{"compound": "bare Ru(0001) versus methylated amorphous SiO2 (a model of SiOCH), with 2.8 Si-CH3 and 1.4 OH per nm²", "system": "initial uptake of RuO4 after the inhibitor 1,3-dimethylimidazol-2-ylidene (100 Pa; a layer with a one-molecule gap in each cell wherever it stays), precursor at 10 Pa", "method": "transition-state theory on optB88-vdW//r2SCAN+rVV10 (no better than guessing on published processes)", "remark": "r2SCAN+rVV10 missed its lab check on sticking probabilities; first steps on ideal surfaces, not a film's selectivity; one patch of a glass that a learned potential made; the slab may have a lower form; this approach missed its lab check on selectivity; uptake on Ru(0001) may be too high; uptake on SiOCH may be too low", "log10(R_Ru(0001)/R_SiOCH) for uptake at 150 °C": 12.0, "log10(R_Ru(0001)/R_SiOCH) for uptake at 250 °C": 10.5, "log10(R_Ru(0001)/R_SiOCH) for uptake at 350 °C": 9.5}